DFT results

LaPt2In in R-3m was studied in r²SCAN, where its lanthanum 5d occupation number per atom equals 2.0, its lanthanum 5d band centre (filled states only, Fermi level at zero) equals -2.91 eV, its lanthanum 4f occupation number per atom equals 0.2, its lanthanum 4f band centre (filled states only, Fermi level at zero) equals -2.29 eV, its platinum 5d occupation number per atom equals 9.0 and its platinum 5d band centre (filled states only, Fermi level at zero) equals -3.20 eV.